First-principles data

Calculations on monoclinic Nb₂Cs₃AsSe₁₁ (space group Cc) (based on the r²SCAN-rVV10 crystal structure) with an optimally tuned hybrid with spin-orbit coupling yield a calculated band gap of 2.27 eV.

As measured, PbBrF (P4/nmm) has a = 4.188, c = 7.605 Å (tetragonal). With optB86b-vdW, we obtain for matlockite-type PbBrF an a of 4.187 Å and a unit cell dimension c of 7.597 Å.

With DFT (r2SCAN), we obtain for tetragonal WNa₃O₄Cl (space group P4/nmm) an E_f of -2.26 eV per atom.

Calculations on rock-salt TmAs with HSE06+D3 (remark: 4f levels left out) yield a calculated band gap of 0.00 eV.